Q: What does DFT (LDA) give for SnGe (space group F-43m) (-2.25% biaxial strain in the (110) plane)?
A: The mean atomic volume is 26.9 Å3/atom.

Task: estimate the DFT-r2SCAN result for Na₂TeF₆ (space group P3̄1m).
Answer: lowest optical phonon frequency at Γ (imaginary shown as negative) -80.45 cm^-1

Task: estimate the r2SCAN0 result for Ga₃CuAs₂Se₂ (space group P4̄m2).
Answer: calculated bandgap energy 1.95 eV

Task: estimate the DSH result for Lu₂S₃ (lutetium sesquisulfide) (space group Pnma).
Answer: calculated min. direct gap 1.843 eV

Task: estimate the PET-OMAD-S (machine-learned potential) result for CdRbPBr₃Cl₃ (space group P1).
Answer: lowest optical phonon frequency at Γ (imaginary shown as negative) 21.08 cm^-1

Task: estimate the DFT-HSE06 result for rock-salt lead monosulfide ([110] axis strained uniaxially by +0.5%).
Answer: calculated min. direct gap 0.867 eV, E_strain 0.138 meV per atom and uniaxial stress (+ tensile, − compressive) 0.336 GPa
Experimentally, unstrained PbS (rocksalt, Fm-3m) has a smallest direct gap of 0.41 eV (300 K, direct).

Q: What does DFT-PBEsol give for Zn₂Pb₂S₃Se (space group R3m) (remark: doubtful)?
A: The direction-averaged optical dielectric constant is 8.373 and the directionally averaged long-wavelength refractive index is 2.894.

Task: estimate the PET-MAD-S 1.6 (machine-learned potential) result for In₄S₄TeSe (space group C2/m).
Answer: ΔEf -0.62 eV atom⁻¹

Q: What does DFT-PBEsol give for NbNaK₂Se₄ (space group I4̄2m)?
A: The calculated min. direct gap is 1.467 eV.

Q: What does DFT-r2SCAN give for SrAlInSnO6 (space group R3) (+2% biaxial strain in the (11-20) plane)?
A: The calculated bandgap energy is 3.36 eV.

Q: What does DFT-PBEsol give for PdRb₂F₂I₂ (space group Pmm2)?
A: The ΔEf is -1.60 eV atom⁻¹.

Q: What does MACE-MPA-0 (machine-learned potential) give for Al₄Ta (space group R3̄m)?
A: The ΔEf is -0.06 eV atom⁻¹.

Task: estimate the DFT-r2SCAN result for double perovskite ScBa₂SbO₆ (under biaxial strain of +1.5% in the (001) plane).
Answer: mean atomic volume 14.2 Å3/atom

Task: estimate the PET-MAD-S 1.6 (machine-learned potential) result for Mg₄Na₂Cs₂SbAs₃ (space group I4mm).
Answer: ΔEf -0.76 eV atom⁻¹

Task: estimate the DFT-PBEsol result for B₂NP (space group I4̄2d) (under biaxial strain of -3.6% in the (001) plane).
Answer: calculated bandgap energy 1.82 eV

Task: estimate the HSE06+BSE result for palmierite-type strontium orthovanadate (under biaxial strain of -2.4% in the (0001) plane).
Answer: ground-state direct-exciton binding energy 1.827 eV, lowest bright exciton energy 3.692 eV and RI at 589 nm (incl. excitons) 2.042

Q: What does DFT-PBEsol give for SnCu₄ (space group I4/m) (under biaxial strain of +0.8% in the (001) plane)?
A: The average DOS within approximately ±0.2 eV of the Fermi level is 0.260 states/eV per atom, the E_strain is 0.454 meV per atom and the ⟨σ∥⟩ (tension positive) is 0.549 GPa.

Q: What does WC give for NbPd2 (space group Immm)?
A: The ΔEf is -0.46 eV atom⁻¹.

Q: What does DFT-r2SCAN give for Cd3ZnSe3Te (space group P3m1)?
A: The lattice constant a is 4.331 Å, the unit-cell edge length c is 14.18 Å, the calculated density is 5.530 g/cc and the average nearest-neighbour interatomic distance is 2.607 Å.

Q: What does PBEsol+SOC give for HfAg₃KSe₄ (space group P4̄3m)?
A: The lowest optical phonon frequency at Γ (imaginary shown as negative) is 40.14 cm^-1.

Q: What does DFT-r2SCAN give for LiNbO3-type zinc metatitanate (space group R3c) (under biaxial strain of +3% in the (0001) plane)?
A: The ε(0) is 45.7.
Experimentally, unstrained ZnTiO3 (ilmenite, R-3) has a static permittivity of 19 (ceramic, microwave, 10 GHz).

Q: What does DFT-PBEsol give for SnLi₂SSe₂ (space group Imm2) (remark: doubtful)?
A: The direction-averaged optical dielectric constant is 5.816 and the directionally averaged long-wavelength refractive index is 2.412.

Task: estimate the DFT-r2SCAN result for HgCd₃SSeTe₂ (space group Amm2).
Answer: ΔEf -0.53 eV atom⁻¹

Task: estimate the PET-OMAD-S (machine-learned potential) result for SrLi₂GeSe₂S₂ (space group Fmm2).
Answer: bulk modulus B 37 GPa